Calculated properties

bare W(110) versus amorphous Si3N4 with 4.3 NH2 and 4.3 NH per nm², initial uptake of tetrakis(dimethylamido)molybdenum after the inhibitor bis(dimethylamino)dimethylsilane (100 Pa; a full layer wherever it stays), precursor at 10 Pa by transition-state theory on optB88-vdW//r²SCAN+rVV10 (no better than guessing on published processes) (remark: r2SCAN+rVV10 missed its lab check on sticking probabilities; first steps on ideal surfaces, not a film's selectivity; one patch of a glass that a learned potential made; the reference surface relaxed to a lower form; the slab has a lower form; this approach missed its lab check on selectivity; uptake on W(110) may be too high) → decadic logarithm of the uptake rate ratio r(W(110))/r(Si3N4) at 150 °C -17.8, decadic logarithm of the uptake rate ratio r(W(110))/r(Si3N4) at 250 °C -15.1, decadic logarithm of the uptake rate ratio r(W(110))/r(Si3N4) at 350 °C -13.2